Simulation summary

We ran r2SCAN+rVV10 on a surface Al atom (bonded to 5 O; 1.5 Å below the adsorbate-free surface's top heavy atom) beside intact adsorbed dicobalt hexacarbonyl tert-butylacetylene on Al2O3(0001) (α phase, clean surface) (coverage = 0.73/nm2) (remark: a bond of the surface opens) and found that its distance from Al to its nearest bonded O neighbour is 1.80 angstrom and its longest Al–O bond is 1.87 angstrom.